First-principles data

Task: estimate the PBE+U result for orthorhombic Eu3Co6Sn5 (space group Immm).
Answer: maximum spin magnetic moment on a single atom 6.760 μ_B

Q: What does PET-MAD-S 1.6+D3(BJ) (machine-learned potential) give for InGa3S4 (space group P3m1) (+2% biaxial strain in the (0001) plane)?
A: The energy difference ΔE with respect to the unstrained lattice is 7.253 meV atom⁻¹ and the average in-plane stress (tensile positive) is 2.463 GPa.

Task: estimate the DFT-PBEsol result for a freestanding sheet of BiIn3Se3Te3 (remark: doubtful).
Answer: CBM depth below vacuum 5.40 eV

Task: estimate the PET-OMAD-S (machine-learned potential) result for TiN.
Answer: longitudinal acoustic velocity (polycrystalline average) 9.546 km s⁻¹, transverse acoustic velocity vT in polycrystalline form 5.481 km s⁻¹ and elastic Debye temperature θD 862.5 K
Experiment gives it a longitudinal speed of sound of 9.4 km/s (Brillouin scattering), a transverse speed of sound of 5.72 km/s (Brillouin scattering) and a Debye temperature of 636 K (B1, calorimetric, computed per mole of metal atoms, not per mole of all atoms, low-temperature specific heat).

Q: What does DFT-r2SCAN give for oxygen-deficient perovskite Ca2Mn2O5?
A: The maximum spin magnetic moment on a single atom is 3.670 μ_B.

Q: What does DFT-PBE give for trigonal LaScO3 (space group P3m1)?
A: The hole effective mass (harmonic mean over directions) is 1.811 mₑ.

Task: estimate the bond-order (force field) result for wurtzite CdSe (space group P63mc) (+1.5% [11-20]/[1-100] shear strain) (remark: without LO-TO splitting).
Answer: highest phonon wavenumber at q = 0 (without LO–TO splitting) 229 cm^-1

Q: What does DFT-PBE give for orthorhombic GeZrO3 (space group Amm2)?
A: The calculated energy gap is 2.52 eV.

Task: estimate the DFT-PBEsol result for CaB6 (space group Pm-3m).
Answer: ρ_calc 2.474 g/cm3, ⟨dNN⟩ 1.860 angstrom, a-axis length 4.130 angstrom and mean Ca-site bond distance (CN = 24) 3.036 angstrom
As measured, CaB6 (Pm-3m) has a density of 2.49 g/cm³ (cubic) and a = 4.145 Å (cubic).

Task: estimate the DFT-r2SCAN result for tetragonal CdNiF4 (space group P4/mmm) (remark: not the ground state; doubtful: it includes the strain energy of another functional's geometry).
Answer: formation enthalpy -2.06 eV per atom

Task: estimate the DFT-PBEsol result for β′-AgZn (space group Pm-3m) (+2.25% uniaxial strain along [110]) (remark: doubtful: the k-mesh, or the interpolation on it, may be too coarse).
Answer: ρ_calc 9.484 g/cm3, ⟨dNN⟩ 2.696 angstrom, shortest Ag–neighbor distance in the first coordination shell 2.696 angstrom, maximum distance from Ag to its first-shell neighbors 2.709 angstrom and average strain perpendicular to the loading direction -0.891 %

Task: estimate the PBE+D3(BJ) result for In6AlAs4Sb3 (space group Imm2) (+0.5% biaxial strain in the (001) plane).
Answer: calculated energy gap 0.00 eV

Q: What does PET-OMat-S (machine-learned potential) give for w-BN (space group P63mc) (-1.5% biaxial strain in the (0001) plane)?
A: The energy difference ΔE with respect to the unstrained lattice is 9.573 meV atom⁻¹ and the average in-plane stress (tensile positive) is -17.36 GPa.

Q: What does DFT-PBE give for tetragonal Ba2ZrSnO6 (space group P4/mmm)?
A: The static relative permittivity is 37.3.

Q: What does DFT (LDA) give for monoclinic ordered Hf0.5Zr0.5Cl4 (space group P2) ((001)-plane biaxial strain: +3%) (remark: doubtful)?
A: The hole effective mass (harmonic mean over directions) is 2.134 mₑ.

Task: estimate the PBE0@PBE result for orthorhombic Be3CaO4 (space group Amm2).
Answer: calculated lowest direct bandgap 6.204 eV

Task: estimate the rev-vdW-DF2 result for trigonal Ta3MoS7Se (space group P3m1) (remark: doubtful).
Answer: density of states within about 0.4 eV of the Fermi energy 0.481 states/eV per atom

Task: estimate the Stillinger-Weber (force field) result for rhombohedral CdZn2S3 (space group R3) ((0001)-plane biaxial strain: -2%).
Answer: energy difference ΔE with respect to the unstrained lattice 8.374 meV atom⁻¹ and average in-plane stress (tensile positive) -3.113 GPa

Task: estimate the SevenNet-0 (machine-learned potential) result for trigonal In2Ga3AlAs6 (space group P3m1).
Answer: elastic stiffness constant C44 15.96 GPa, polycrystalline Poisson's ratio ν (Hill average) 0.320, empirically predicted hardness HV 3.116 GPa, longitudinal acoustic velocity (polycrystalline average) 3.975 km s⁻¹, transverse acoustic velocity vT in polycrystalline form 2.045 km s⁻¹ and elastic Debye temperature θD 231.1 K

Task: estimate the HSE03 result for trigonal K2As2SnS6 (space group P-3) (uniaxial strain ε = +1.5% along [11-20]).
Answer: calculated lowest direct bandgap 2.250 eV

Q: What does PBE+U give for monoclinic GdTlW2O8 (space group C2/c)?
A: The formation enthalpy is -2.51 eV per atom.

Task: estimate the DFT-PBEsol result for a freestanding sheet of HfVSe2Te2 (remark: doubtful).
Answer: workfunction 5.20 eV

Q: What does DFT-PBEsol give for orthorhombic CrGaF5 (space group Immm)?
A: The density of states within about 0.2 eV of the Fermi energy is 0.181 states/eV per atom, the near-EF spin polarization is 100 % and the maximum spin magnetic moment on a single atom is 3.670 μ_B.

Task: estimate the DFT-r2SCAN result for trigonal Ti2CN (space group P-3m1).
Answer: a-axis length 3.032 angstrom, c lattice constant 14.84 angstrom, ρ_calc 5.132 g/cm3 and ⟨dNN⟩ 2.125 angstrom